{"compound": "orthorhombic hafnium oxide", "space_group": "Pca2_1", "system": "Y(Hf)–V(O) complex, charge 0, spin 1/2, on the O site with 3 Hf at a mean 2.10 Å, about C1 symmetry, nucleus: Hf with 6 O at 2.02 to 2.22 Å, 3.57 Å from the atom with the most spin", "method": "HSE06", "remark": "hardly checked against measurements for such a metal; the electron may be partly the host's own; the orbital term is left out, and may be large; the isotropic part lacks core polarization", "hafnium-177 hyperfine interaction tensor eigenvalue closest to zero [MHz]": 58.2, "¹⁷⁷Hf A-tensor eigenvalue of intermediate magnitude [MHz]": 60.5, "¹⁷⁷Hf HFC principal value Aii (greatest in magnitude) [MHz]": 86.6}
{"compound": "amorphous In-Ga-Zn-O (In:Ga:Zn = 4:1:1)", "system": "O atom (bonded to 2 In, 1 Ga and 1 Zn; 3.99 Å from the defect) at interstitial H (charge -1; as a hydroxyl; nearest metals Zn at 2.5 Å, In at 2.5 Å, In at 2.7 Å, In at 2.8 Å and In at 3.0 Å)", "method": "HSE06 on r2SCAN geometries", "remark": "such values missed their lab check; a learned potential made the glass; metals trap two of the electrons, and in HSE06 such forms are almost never as stable as charge +1; includes a lasting rearrangement of the glass", "oxygen-17 quadrupolar coupling C_Q [MHz]": -2.49}
{"compound": "amorphous indium zinc oxide with an atomic In:Zn ratio of 2:1", "system": "O atom (bonded to 2 In and 1 Zn; to 3 In and 1 Zn without the defect; 1.93 Å from the defect) at an O vacancy (charge +2; the missing O was bonded to 4 In and 1 Zn; nearest metals In at 2.3 Å, In at 2.3 Å, Zn at 2.4 Å, In at 2.4 Å and In at 2.5 Å)", "method": "HSE06 on r2SCAN geometries", "remark": "such values missed their lab check; a learned potential made the glass", "oxygen-17 quadrupolar coupling C_Q [MHz]": 4.83}
{"compound": "α-PbO2-type TiO2 with 4 V for Ti and 1 Ti vacancy in 16 formula units", "system": "lowest-energy configuration found, zero stress", "method": "HSE06 on r2SCAN+rVV10 geometries", "remark": "the same calculation in r2SCAN+rVV10 missed its lab check; these methods wrongly put other TiO2 phases below rutile; the α-PbO2-type cell's phonons weren't tested", "relative phase energy E − E(rutile) [meV per formula unit]": -2.7}
{"compound": "α-quartz silica", "space_group": "P3_221", "system": "Al(Si)–Sn(Si) complex, charge +1, spin 1, about C1 symmetry, nucleus: O with 1 Si at 1.68 Å and 1 Al at 1.79 Å, 2.76 Å from the atom with the most spin", "method": "HSE06", "remark": "HSE06, which gave the structure, may spread the hole too far", "atomic p spin population ρp (PAW sphere) [electrons]": 0.590}
{"compound": "bare Al(111) facet", "system": "reaction SiH3* → SiH2* + H* (further dissociation; following SiH4 → SiH3* + H*; the grafted Si is bonded to one Al of the surface), A = 1.10 nm² per surface cell", "method": "rev-vdW-DF2//r2SCAN+rVV10", "remark": "not checked against measurements", "energy barrier [eV]": 0.36}
{"compound": "atomic C on the Si-terminated MnP-type RhSi(011) surface", "system": "axes b < a < c, 1.3 C atoms/nm², most stable site", "method": "BEEF-vdW on rescaled rev-vdW-DF2 geometries", "remark": "the same calculation in rev-vdW-DF2 missed its lab check on pure metals", "ΔE_ads(C) vs. CH4(g) − 2 H2(g) (< 0 exothermic) [eV]": 2.90}
{"compound": "beta-Ga2O3", "space_group": "C2/m", "system": "F on O's site next to Li on Ga's site, charge +1, spin 1, on the Ga site with 4 O at a mean 1.84 Å and the O site with 3 Ga at a mean 1.91 Å, about Cs symmetry", "method": "r2SCAN on HSE06 geometries", "total spin-up minus spin-down population of the F atoms [electrons]": 0.00, "total spin-up minus spin-down population of the Ga atoms [electrons]": -0.04, "total spin-up minus spin-down population of the Li atoms [electrons]": -0.01, "total spin-up minus spin-down population of the O atoms [electrons]": 2.05}
{"compound": "ordered Hf0.5Zr0.5O2", "space_group": "P2_1", "system": "Er(Zr) defect, atomically ordered alloy", "method": "DD-RSH-CAM", "remark": "this method missed its lab check; 4f levels left out", "transition level (+1/-1) above Ev [eV]": 1.58, "transition level (+1/-1) below Ec [eV]": 5.14}
{"compound": "SiMe3(NMe2) adsorbed on fluorinated rutile SnO2(110), with 4.7 terminal F and 4.7 bridging F per nm²", "system": "coverage 0.78 per nm², reacted: its Si on 2 F, rearranged, and in the adsorbate 1 Si-C bond opened and 1 C-N bond formed", "method": "RPBE-D3//r2SCAN+rVV10", "remark": "not checked against measurements; electrons probably enter the slab's conduction band, so it's sensitive to the cell and method; depends on the slab's thickness; other products may be lower", "reactive adsorption energy E_ads vs. gas-phase adsorbate (more negative = stronger binding) [eV]": -2.77}
{"compound": "zinc-blende gallium arsenide", "space_group": "F-43m", "system": "Be(Ga)–Te(As) complex, charge 0, C3v symmetry, local vibrational mode: the 2nd highest of 2", "method": "r²SCAN", "vibrational frequency in the harmonic approximation [cm⁻¹]": 407, "vibrational wavenumber in the harmonic approximation using a cell with 64 sites and a single k point [cm⁻¹]": 403}
{"compound": "bare Ir(100) following bromine adsorption, 10.2 × 10¹⁴ cm⁻² Br added", "system": "surface area of 1.18 nm² per cell", "method": "r2SCAN+rVV10", "broken back-bond count per simulation cell": 0}